Simulation summary

Task: estimate the optB88-vdW//rev-vdW-DF2 result for the reaction Rh(hfac)(CO)2* → Rh(hfac)(CO)* + CO* on Rh(111) (hfac: hexafluoroacetylacetonate) (remark: this method puts whole depositions too far uphill).
Answer: energy of reaction with all species adsorbed separately 0.09 eV

Q: What does transition-state theory on ωB97M-V//r²SCAN+rVV10 give for the ligand transfer F* + SiCl4 → Cl* + SiFCl3, which hands Cl to the added Al atom (originally bonded to 5 F) on α-AlF3(01-12) with one extra AlF3 formula unit (simulation cell with a 1.92 nm² cross-section parallel to the surface) (remark: r2SCAN+rVV10 missed its lab check on barriers; a higher saddle may lie on the way; the barrier may be largely the molecule's release from another site; the products lie above the transition state)?
A: The lg(r/s⁻¹) per free surface site at 150 °C, starting from the gas at a pressure of 1 Torr is -5.2, the lg(r/s⁻¹) per free surface site at 250 °C, starting from the gas at a pressure of 1 Torr is -3.9, the lg(r/s⁻¹) per free surface site at 350 °C, starting from the gas at a pressure of 1 Torr is -3.0, the common logarithm of the elementary-step rate constant in s⁻¹ at 150 °C, referenced to the adsorbed state is -1.2, the common logarithm of the elementary-step rate constant in s⁻¹ at 250 °C, referenced to the adsorbed state is 1.5 and the common logarithm of the elementary-step rate constant in s⁻¹ at 350 °C, referenced to the adsorbed state is 3.3.

Task: estimate the r²SCAN+rVV10 result for perovskite-type SrTiO3 in which zinc replaces 1 of the titanium atoms and lanthanum replaces 2 of the strontium atoms in 4 formula units (minimum-energy configuration among those sampled, fully optimized, P1 symmetry, a ≤ b ≤ c in pseudocubic notation) (remark: not checked against measurements; omits the quantum motion that keeps real SrTiO3 non-polar; includes local shifts around the defects).
Answer: average polar shift of Ti in the a direction 0.001 angstrom, average b-axis polar displacement of titanium atoms 0.061 angstrom and average c-axis polar displacement of titanium atoms 0.034 angstrom

Task: estimate the transition-state theory on HSE06-D3(BJ)//r²SCAN+rVV10 result for the reaction O-H* + Hf(NMe2)4 → O-Hf(NMe2)3* + HNMe2 (Hf(NMe2)4 = tetrakis(dimethylamido)hafnium) at a full inhibitor layer of ethanethiol (bound by EtSH + OH* → C2H5S* + H2O; 3.3 per nm²), less one molecule per cell, on amorphous HfO2 with 6.7 OH per nm² (1.19 nm² cell, gas at 10 Pa) (remark: not checked against measurements; an unconfirmed saddle; one patch of a glass that a learned potential made; the separated products may be too high; with estimated vibrations).
Answer: log10 of net reaction events per site per second at 150 °C, disregarding competing reactions 4.1, log10 of net reaction events per site per second at 250 °C, disregarding competing reactions 4.1 and log10 of net reaction events per site per second at 350 °C, disregarding competing reactions 4.0

Q: What does PBEsol ΔSCF on r²SCAN+rVV10 geometries give for a surface W atom (bonded to 10 W, and to O and N of the adsorbate; 0.1 Å above the adsorbate-free surface's top heavy atom) beside intact adsorbed NO on uncovered (110) face of tungsten (coverage 0.88 × 10¹⁴ cm⁻²) (remark: its lab check passed, but had no case like this; at best metastable, as a reacted form is lower)?
A: The W 4f7/2 binding energy (referenced to the Fermi level, calibrated to one measured line) is 31.65 eV and the W 4f7/2 relative binding energy (substrate line set to zero) is 0.25 eV.

Q: What does PBEsol ΔSCF on r²SCAN+rVV10 geometries give for an N atom (in C16H41HfN4; bonded to H, 2 C and Hf; donating an H bond to O) of reacted Hf(NEt2)4 (turned into C16H41HfN4 (with H from the slab, on O)) on SiO2(101) (α-cristobalite, single SiOH: 4.9 nm⁻²) (coverage 0.61 × 10¹⁴ cm⁻²) (remark: not checked against measurements; other products may be lower)?
A: The core-level N 1s binding-energy shift (relative to N bonded to 2 C and Hf in gaseous Hf(NEt2)4) is 2.05 eV.

Task: estimate the PBE0-D3(BJ)//ωB97X-D3(BJ) result for the gas-phase dissociative electron attachment e⁻ + Si(nBu)F2 → SiF2⁻ + nBu (remark: not checked against measurements).
Answer: thermochemical threshold E_th(0 K) 1.33 eV

Task: estimate the ωB97X-D3(BJ) result for the transition state for WF6 + cyclo[OSiH2OSiH2OSiH2OSiH2] → W(OSiH2OSiH2OSiH2OSiH2F)F5 in the gas phase (singlet path; second reactant: a molecular model of a siloxane ring of four Si; surface modeled: silica).
Answer: Si···F separation in the nascent bond 1.81 angstrom and Mayer bond order of the incipient Si···F bond 0.60